Calculated properties

CdInNi2 (Fm-3m); r2SCAN meta-GGA; mean atomic volume: 14.8 Å³/atom
TiNbVB6 (P-6m2); r2SCAN meta-GGA; mean atomic volume: 8.6 Å³/atom
S3SbSc (Pnma); r2SCANh; mean atomic volume: 22.2 Å³/atom
CH (P-3m1); r2SCAN+rVV10; mean atomic volume: 6.4 Å³/atom